r2SCAN meta-GGA predicts that the (110) Co4NiIn5 surface (P4/mmm, no. 123) (6.5 Å film) (remark: doubtful) has a surface energy of 0.98 J/m2.

r2SCAN meta-GGA gives the (001) surface of Sc8Ta (I4/mmm) (6.7 Å film) a surface energy of 1.31 J/m2.

PET-MAD-S 1.6 (machine-learned potential) gives the (100) In3PAs2 surface (Imm2, no. 44) (6.4 Å film) a surface energy of 0.67 J/m2.

HSE06 hybrid DFT gives the (110) RhSn4 surface (Ccce, no. 68) (11.1 Å film) (remark: doubtful: it includes the strain energy of another functional's geometry) a surface energy of 0.74 J/m2.

PET-OMAD-S (machine-learned potential) predicts that the (010) surface of InGaPAs (Pmm2) (18.3 Å film) has a surface energy of 0.64 J/m2.

PET-MAD-S 1.6 (machine-learned potential) predicts that the (010) TlHgCl3 surface (Pnma, no. 62) (6.4 Å film) has a surface energy of 0.15 J/m2.

DFT (PBEsol) gives the (100) surface of Ga2SbS4 (I4/m) (3.6 Å film) a surface energy of 0.42 J/m2.

rMS-RPBEl predicts that the (0001) Mg2PtSn surface (P63/mmc, no. 194) (12.6 Å film) (remark: doubtful: it includes the strain energy of another functional's geometry) has a surface energy of 0.93 J/m2.

CHGNet 0.3.0 (machine-learned potential) predicts that the (11-20) surface of In2Al2NP3 (P3m1) (5.8 Å film) has a surface energy of 0.41 J/m2.

HSEsol predicts that the (100) MgPb4Se5 surface (C2/m, no. 12) (12.2 Å film) (remark: doubtful: it includes the strain energy of another functional's geometry) has a surface energy of 0.40 J/m2.

HSE06 hybrid DFT predicts that the (110) Zr4NbPd3 surface (P4/mmm, no. 123) (7.2 Å film) (remark: doubtful: it includes the strain energy of another functional's geometry) has a surface energy of 1.73 J/m2.

DFT (PBEsol) gives the (100) HgTl4S2 surface (P-1, no. 2) (11.6 Å film) a surface energy of 0.22 J/m2.

PET-OMAD-S (machine-learned potential) gives the (100) Ti4NbGa3 surface (I4/mmm, no. 139) (4.4 Å film) a surface energy of 1.69 J/m2.

DFT-LDA predicts that the (010) surface of FeCo5Al6 (Cmmm) (18.0 Å film) (remark: doubtful: it includes the strain energy of another functional's geometry) has a surface energy of 2.70 J/m2.

DFT (PBEsol) gives the (100) surface of WTaAs3 (C2/m) (5.5 Å film) a surface energy of 0.81 J/m2.

DFT (PBEsol) predicts that the (110) surface of CrGeO4 (I41md) (8.8 Å film) has a surface energy of 1.15 J/m2.

HSE06 hybrid DFT predicts that the (11-20) surface of ZrNbCGe (P-3m1) (8.1 Å film) (remark: doubtful: it includes the strain energy of another functional's geometry) has a surface energy of 2.30 J/m2.

r2SCAN meta-GGA gives the (010) CaMnF6 surface (C2/m, no. 12) (8.6 Å film) a surface energy of 0.66 J/m2.

HSEsol predicts that the (10-10) surface of SrPt2CuSi2 (P-3m1) (14.4 Å film) (remark: doubtful: it includes the strain energy of another functional's geometry) has a surface energy of 1.81 J/m2.

AM05 gives the (101) surface of W2Co (I4/mcm) (7.4 Å film) (remark: doubtful: it includes the strain energy of another functional's geometry) a surface energy of 3.99 J/m2.

DFT-LDA predicts that the (110) CaYCu2Ga4 surface (Amm2, no. 38) (3.6 Å film) (remark: doubtful: it includes the strain energy of another functional's geometry) has a surface energy of 1.39 J/m2.

HSE06 hybrid DFT gives the (100) HfTi2SiO8 surface (Imm2, no. 44) (9.6 Å film) a surface energy of 0.86 J/m2.

DFT (PBEsol) predicts that the (010) TiRh6Al5 surface (Cmmm, no. 65) (6.3 Å film) has a surface energy of 2.04 J/m2.

MACE-MPA-0 (machine-learned potential) predicts that the (101) Ba3Cu2O6 surface (I4/mmm, no. 139) (3.8 Å film) has a surface energy of 0.69 J/m2.

HSE06 hybrid DFT predicts that the (010) SrZn2F6 surface (C2/m, no. 12) (4.0 Å film) has a surface energy of 0.39 J/m2.

DFT (PBEsol) predicts that the (110) Co4Pt5Ni surface (P4/mmm, no. 123) (5.7 Å film) has a surface energy of 2.60 J/m2.

r2SCAN meta-GGA gives the (010) GaAlN2 surface (Cm, no. 8) (7.9 Å film) a surface energy of 2.25 J/m2.

DFT-LDA gives the (010) ScInGa2N4 surface (C2/m, no. 12) (6.3 Å film) (remark: doubtful: it includes the strain energy of another functional's geometry) a surface energy of 1.87 J/m2.

r2SCAN+rVV10 predicts that the (010) In3Al2N2P3 surface (Imm2, no. 44) (7.7 Å film) has a surface energy of 1.13 J/m2.

TM predicts that the (001) Ti4VN4 surface (I4/m, no. 87) (6.3 Å film) (remark: doubtful: it includes the strain energy of another functional's geometry) has a surface energy of 1.86 J/m2.

SOGGA gives the (110) surface of HfTi4MoN6 (C2/m) (8.6 Å film) (remark: doubtful: it includes the strain energy of another functional's geometry) a surface energy of 2.36 J/m2.

optB88-vdW predicts that the (110) Ru2Al3 surface (I4/mmm, no. 139) (8.7 Å film) (remark: doubtful: it includes the strain energy of another functional's geometry) has a surface energy of 2.09 J/m2.